DFT results

crystal & space group & system & method & remark & result & measured \\
\hline
In3AlGa2N6 & P31m & - & DFT-PBEsol & doubtful & mean electronic relative permittivity 7.327 & - \\
MnP-type NiSi & Pnma, #62 & As at the Si position (AsSi), 25% As & r2SCAN+rVV10 & - & density of states within about 0.4 eV of the Fermi level 0.347 states/eV per atom & - \\
SnGe2SeTe2 & P3m1 & neutral Sn-on-Ge antisite (6-fold site), 24-atom cell, from the pure elements & DFT-PBEsol & doubtful: it includes the strain energy of another functional's geometry & defect formation energy -0.44 eV & - \\
ordered Hf₀.₅Ti₀.₅O₂ & Pmma, #51 & - & r2SCAN0 & - & calculated widest gap near the Fermi level 4.604 eV; calculated gap between filled and empty levels 4.604 eV & Hf0.5Ti0.5O2 (orthorhombic, Pbcn): optical gap = 3.42 eV (film, annealed, indirect allowed transition, XPS Hf:Ti 0.38:0.62, optical absorption) \\